Computed values

| formula | symmetry | system | method | result |
|---|---|---|---|---|
| silver copper thallium sulfide AgCuTl2S4 | I-42m | - | DFT-HSE06 | formation energy -0.26 eV/atom |
| calcium cobalt silicide CaCo2Si2 | I4/mmm | lattice parameters set to CaAg2Si2 values | PBEsol+SOC | magnetic moment 0.23 μB/atom |
| Nb4Ta2CN2 | C2 | - | SevenNet-0 (machine-learned potential) | bulk modulus 272 GPa |
| indium gallium antimonide InGaSb | P6_3/mmc | - | rev-vdW-DF2 | formation energy 0.03 eV/atom |
| Zn4AsPN6 | Cm | biaxially strained by +2% in the (010) plane | DFT-HSE06 | computed smallest direct gap 3.617 eV |
| GaPSiS | P3m1 | - | r2SCAN+rVV10 | electron effective mass 0.46 m_e |
| gold cobalt tin sulfide Au2CoSnS4 | I-42m | - | MGGAC | density of states within about 0.2 eV of the Fermi level 0.633 states/eV per atom |
| Fe2LaSiP | I4mm | - | DFT-PBEsol | bulk modulus 131 GPa |